Simulation summary

| formula | symmetry | system | functional | remark | result |
|---|---|---|---|---|---|
| amorphous In-Zn-O with In:Zn = 1:1 | - | Zn atom (bonded to 4 O; 2.36 Å from the defect) at interstitial H (charge -1; as a hydroxyl; nearest metals Zn at 2.4 Å, Zn at 2.4 Å, Zn at 2.5 Å, In at 2.7 Å and In at 3.0 Å) | LAK on r²SCAN geometries | such values missed their lab check; a learned potential made the glass; it may ionize in a larger cell; metals trap two of the electrons, and in HSE06 such forms are almost never as stable as charge +1 | ⁶⁷Zn quadrupole coupling constant (C_Q) 41.5 MHz |
| interstitial O near the interface of amorphous Al2O3 on amorphous InGa3Zn2O8 | - | 1.2 Å into the amorphous Al2O3 from interface 2, bonded to 1 Ga + 1 O + 1 Zn at charge +2, bonded to 2 Al + 1 Zn at charge -2, Fermi level at the VBM of amorphous InGa3Zn2O8, against O2 molecules | HSE06 | one site in one model; not checked against measurements | defect formation energy E_f for q = -1 3.14 eV |
| the gas-phase ligand exchange CrO2Cl2 + BH3 → CrH(O)2Cl + BH2Cl | - | - | ωB97X-D3(BJ) | - | entropy of the singlet transition state for step 1 of 2 relative to the separated reactants at 298 K and 1 bar -136.7 J/(mol K); zero-point vibrational energy (ZPVE) of the transition state relative to the separated reactants for singlet step 1 of 2 10.0 kJ mol⁻¹ |
| gas-phase reaction CoCp(CO)2 + Si(NH2)4 → Co(NH2)(CO)2 + Si(NH2)3(cyclo[CHCHCHCHCH]) | - | second reactant: a molecular model of an amino group; surface modeled: silicon nitride | transition-state theory with Eckart tunneling on ωB97M-V//ωB97X-D3(BJ) | not checked against measurements; another of the model's groups binds in the highest saddle, which may lie too low; needs a change of spin, so may be far slower | log10 of the per-collision reaction probability at 100 °C for the triplet pathway in the high-pressure limit -26.4; log10 of the per-collision reaction probability at 200 °C for the triplet pathway in the high-pressure limit -21.8; log10 of the per-collision reaction probability at 300 °C for the triplet pathway in the high-pressure limit -19.0; log10 of the per-collision reaction probability at 400 °C for the triplet pathway in the high-pressure limit -17.0 |
| gas-phase silylation TS for Al(C2H5)3 + SiH4 → Al(C2H5)2(SiH3) + C2H6 | - | singlet PES | ωB97X-D3(BJ) | - | imaginary frequency magnitude 1369 cm⁻¹; Al–H distance for the extra bond between the two reactants 1.66 Å; Mayer bond order of the additional Al–H bond between the two reactants 0.28; Hirshfeld fragment charge (first reactant) 0.03 e |
| amorphous In-Ga-O with In:Ga = 1:1 | - | O vacancy (charge +1; the missing O was bonded to 3 In and 1 Ga; nearest metals In at 2.1 Å, In at 2.2 Å, In at 2.5 Å, Ga at 3.2 Å and Ga at 3.2 Å) | HSE06 on r²SCAN geometries | not checked against measurements; a learned potential made the glass; this form is never the stable one in HSE06 | rms width of the whole ESR spectrum from In, Ga and H hyperfine coupling 246.3 mT; root-mean-square width of the entire electron spin resonance spectrum arising from indium, gallium and hydrogen hyperfine interactions (neglecting the nucleus that broadens it most) 93.6 mT; fractional spin participation ratio in a supercell of approximately 180 atoms 0.054 |
| gaseous NbF4(NCO)⁻ | - | doublet, anion of: tetrafluoro(isocyanato)niobium | ωB97X-D3(BJ) | - | max. bond angle F-Nb-N 177 degrees |
| the gas-phase ion-pair formation e⁻ + SiOCl(OH) → SiO(OH)⁺ + Cl⁻ + e⁻ | - | - | CCSD(T)//ωB97X-D3(BJ) | not checked against measurements | thermochemical onset at 0 K 10.05 eV |
| amorphous TiO2 film surface with an areal OH density of 4.1/nm² | - | reaction O-H* + MoO2Cl2 → O-MoO2Cl* + HCl at a full inhibitor layer of butylphosphonic acid (bound by BuPO3H2 + OH* → PC4H10O3* + H2O; 3.4 per nm²), less one molecule per cell,, surface cell area 1.46 nm² | ωB97M-V//r²SCAN+rVV10 | not checked against measurements; a lower path may exist; an unconfirmed saddle; one patch of a glass that a learned potential made; the reference layer relaxed to a lower form | transition-state energy relative to the separated reactants 0.60 eV; activation barrier relative to the adsorbed state 1.42 eV; ΔE‡ shift of the TS level by the inhibitor (inhibited − uninhibited, best site on each) 1.38 eV |
| ion-pair process e⁻ + GaH3(NH3) → [GaH3]⁻ + [NH3]⁺ + e⁻ (gas phase) | - | - | r²SCAN-D4//ωB97X-D3(BJ) | not checked against measurements | thermochemical onset at 0 K 10.37 eV |
| bare (100)-oriented silicon surface with asymmetric dimers in a primitive (2×2) pattern | - | C atom (in C5H7O; bonded to H and 2 C) of reacted acetylacetone (enol) (split into C5H7O (on Si) and OH (on Si)), 0.85 nm⁻² coverage | r²SCAN ΔSCF on r²SCAN+rVV10 geometries | not checked against measurements; other products may be lower; less sure, as electrons probably drifted into a level that the hole pulls down | ΔEB(C 1s) relative to gas-phase acacH (C bonded to H and 2 C) -0.49 eV; final-state (screening) part of the C 1s shift (relative to C bonded to H and 2 C in gaseous Hacac) -2.54 eV |
| the gas-phase ligand exchange RhCl(CO)2 + Al(N(CH3)2)3 → Rh(N(CH3)2)(CO)2 + Al(N(CH3)2)2Cl | - | - | r²SCAN-D4//ωB97X-D3(BJ) | not checked against measurements | ΔrH(298 K) -33.4 kJ mol⁻¹ |
| GaN(0001), with NH2 on three in four of the top Ga atoms and NH3 on the rest | - | surface N atom (bonded to 3 H and Ga; donating 3 H bonds to N; level with the surface's top heavy atom; one of 3 alike) | HSE06 ΔSCF on r²SCAN+rVV10 geometries | its lab check passed, but had no case like this; the slab has an unscreened polarization field | vacuum-referenced N 1s core-level binding energy calibrated against one experimental peak 403.85 eV |
| SiC | P63mc | (0001) cleavage through a layer of interstitial H, 4H structure, 12.2 H/nm² = 1 H per 2D primitive cell, cell charge q = 0, cleaved across a 1.89 Å interlayer gap into one Si- and one C-terminated surface | HSE06 on r²SCAN geometries | not checked against measurements; may depend on the slab's thickness; the guests by themselves already part the crystal | relaxed ΔW_sep per H atom (bulk-to-surface E_seg, negative if embrittling) -3.65 eV; relative change in relaxed cleavage energy compared with the pristine crystal -98.8 %; relaxed work of separation W_sep (both surfaces combined) 0.090 J m-2 |
| MoSi2 | I4/mmm | C11b, tension ∥ [111], all other σij = 0 | r2SCAN | not checked against measurements; in r2SCAN an instability sets in before the peak | engineering tensile strain at peak stress 16.3 % |
| brookite TiO2 with 4 Al for Ti and 2 O vacancies in 16 formula units | - | minimum-energy configuration among those examined, no residual stress, sp. gr. P-1 | r²SCAN+rVV10 | not checked against measurements; the brookite cell's phonons weren't tested | average Ti bond length 1.919 Å; effective coordination number of Ti 5.3; average Al bond length 1.822 Å; effective coordination number of Al 4.9 |